First-principles data

At the transition-state theory on r2SCAN+rVV10 level, the reaction Mo(PhEt)2 → C16H19Mo* + H* (by C-H scission, with the H going to the surface's N; Mo(PhEt)2 = bis(ethylbenzene)molybdenum) on bare cubic TaN(100), distorted (1.54 nm² cell, gas at 10 Pa) (remark: this method missed its lab check on sticking probabilities; a higher saddle may lie on the way; a structure isn't fully relaxed; the adsorbed molecule has a nearly broken bond; the ideal slab's distortion is peculiar to this cell; the product can fall back, so it assumes a further step that takes 1 s; with estimated vibrations) shows a log10 of the net rate per site in s⁻¹ at 150 °C, ignoring competing reactions of 0.7, a log10 of the net rate per site in s⁻¹ at 250 °C, ignoring competing reactions of 0.6, a log10 of the net rate per site in s⁻¹ at 350 °C, ignoring competing reactions of -1.3 and a log10 of the net rate per site in s⁻¹ at 450 °C, ignoring competing reactions of -3.1.

According to transition-state theory on optB88-vdW//r2SCAN+rVV10, the reaction Ru(tmm)(CO)3 → Ru(tmm)(CO)2* + CO* (Ru(tmm)(CO)3 = tricarbonyl(trimethylenemethane)ruthenium) at a full inhibitor layer of (dimethylamino)trimethylsilane (bound by SiMe3(NMe2) → SiC5H14N* + ½ H2; 2.0 per nm²) on bare Co(0001) surface (1.47 nm² cell, gas at 10 Pa) (remark: not checked against measurements; from a constrained structure, not a true saddle; the inhibitors move aside, over an unknown barrier; the product can fall back, so it assumes a further step that takes 1 s; the top may be a constrained point on the way into the layer; with estimated vibrations) has a log10 of the net rate per site in s⁻¹ at 150 °C, ignoring competing reactions of 4.1, a log10 of the net rate per site in s⁻¹ at 250 °C, ignoring competing reactions of 3.5 and a log10 of the net rate per site in s⁻¹ at 350 °C, ignoring competing reactions of 1.6.

According to transition-state theory on r2SCAN+rVV10, the reaction MoOCl4 → MoOCl3* + Cl* on aminated monoclinic HfO2(001) with 3.8 × 10¹⁴ cm⁻² bridging NH2 and 3.8 × 10¹⁴ cm⁻² bridging OH (1.06 nm² cell, gas at 10 Pa) (remark: this method missed its lab check on sticking probabilities; the product can fall back, so it assumes a further step that takes 1 s; the saddle may be that of another motion; the slab has a lower form) has a log10 of the net rate per site in s⁻¹ at 150 °C, ignoring competing reactions of 4.1, a log10 of the net rate per site in s⁻¹ at 250 °C, ignoring competing reactions of 1.6, a log10 of the net rate per site in s⁻¹ at 350 °C, ignoring competing reactions of -0.9 and a log10 of the net rate per site in s⁻¹ at 450 °C, ignoring competing reactions of -2.7.

At the transition-state theory on optB88-vdW//r2SCAN+rVV10 level, the reaction O-[C3H9Si]* + TiBr4 → O-TiBr3* + [C3H9Si]Br at a full inhibitor layer of (dimethylamino)trimethylsilane (bound by SiMe3(NMe2) + H* → SiC3H9* + C2H7N; 2.8 per nm²) on a-SiO2 (4.1 OH/nm²) (1.45 nm² cell, gas at 10 Pa) (remark: not checked against measurements; one patch of a glass that a learned potential made; the slab has a lower form; with estimated vibrations) shows a log10 of the net rate per site in s⁻¹ at 250 °C, ignoring competing reactions of -14.1, a log10 of the net rate per site in s⁻¹ at 400 °C, ignoring competing reactions of -11.2 and a log10 of the net rate per site in s⁻¹ at 550 °C, ignoring competing reactions of -9.3.

At the transition-state theory on ωB97M-V//r2SCAN+rVV10 level, the reaction Ru(EtCp)2 → Ru(EtCp)* + EtCp* (opening one of the surface's Si-N bonds; Ru(EtCp)2 = bis(ethylcyclopentadienyl)ruthenium) on amorphous Si3N4 with 4.3 F and 4.3 NH per nm² (1.16 nm² cell, gas at 10 Pa) (remark: r2SCAN+rVV10 missed its lab check on sticking probabilities; crowded by its periodic images; its edge-sharing tetrahedra may be unusually reactive; one patch of a glass that a learned potential made; the product can fall back, so it assumes a further step that takes 1 s; the slab has a lower form; with estimated vibrations) shows a log10 of the net rate per site in s⁻¹ at 150 °C, ignoring competing reactions of -36.1, a log10 of the net rate per site in s⁻¹ at 250 °C, ignoring competing reactions of -31.8, a log10 of the net rate per site in s⁻¹ at 350 °C, ignoring competing reactions of -28.9 and a log10 of the net rate per site in s⁻¹ at 450 °C, ignoring competing reactions of -26.8.

According to transition-state theory on rev-vdW-DF2//r2SCAN+rVV10, the reaction Ge-H* + MoOCl4 → Ge-MoOCl3* + HCl on germanium (100) surface, 2×1 dimer reconstruction, with one hydrogen atom on each dimer atom (1.28 nm² cell, gas at 10 Pa) (remark: this method missed its lab check on sticking probabilities; an electron probably moves on adsorption; the path was followed in a higher electronic state; with estimated vibrations) has a log10 of the net rate per site in s⁻¹ at 150 °C, ignoring competing reactions of -1.0, a log10 of the net rate per site in s⁻¹ at 250 °C, ignoring competing reactions of -0.8, a log10 of the net rate per site in s⁻¹ at 350 °C, ignoring competing reactions of -0.7 and a log10 of the net rate per site in s⁻¹ at 450 °C, ignoring competing reactions of -0.5.

At the transition-state theory on optB88-vdW//r2SCAN+rVV10 level, the reaction O-H* + Hf(NMe2)4 → O-Hf(NMe2)3* + HNMe2 (Hf(NMe2)4 = tetrakis(dimethylamido)hafnium) at a full inhibitor layer of acetylacetone (enol) (bound by Hacac + OH* → C5H7O2* + H2O; 2.5 per nm²) on disordered RuO2 layer on Ru(0001), with 3.8 OH per nm² (a model of ruthenium's native oxide) (1.57 nm² cell, gas at 10 Pa) (remark: not checked against measurements; an upper limit; assumes that the by-product leaves freely; its electronic state is in doubt; one patch of a glass that a learned potential made; the final products' energy is unknown; with estimated vibrations) shows a log10 of the net rate per site in s⁻¹ at 150 °C, ignoring competing reactions of 4.1, a log10 of the net rate per site in s⁻¹ at 250 °C, ignoring competing reactions of 4.1 and a log10 of the net rate per site in s⁻¹ at 350 °C, ignoring competing reactions of 3.8.

According to transition-state theory on optB88-vdW//r2SCAN+rVV10, the reaction [C5H4N]* + Ru(PhEt)(Et-chd) → [C5H4N]Ru(PhEt)* + Et-chd (Ru(PhEt)(Et-chd) = (1-ethyl-1,4-cyclohexadiene)(ethylbenzene)ruthenium) at a full inhibitor layer of pyridine (bound by pyridine → C5H4N* + ½ H2; 4.7 per nm²), less one molecule per cell, on bare Cu(111) surface (1.48 nm² cell, gas at 10 Pa) (remark: not checked against measurements; from a constrained structure, not a true saddle; with estimated vibrations) has a log10 of the net rate per site in s⁻¹ at 150 °C, ignoring competing reactions of -19.3, a log10 of the net rate per site in s⁻¹ at 250 °C, ignoring competing reactions of -15.5 and a log10 of the net rate per site in s⁻¹ at 350 °C, ignoring competing reactions of -12.9.